DFT results

[vdW-DF2] cubic Hf3TiZn4 in Im-3m, no. 229 (remark: doubtful: it includes the strain energy of another functional's geometry): TiZn–HfZn mixing energy (P4/mmm endmembers as reference) = 16.32 meV/atom